crystal	space group	case	method	electron affinity [eV]
Cu₂SrO₃ (100) surface	Cmmm, #65	7.8 Å film	r²SCAN	4.16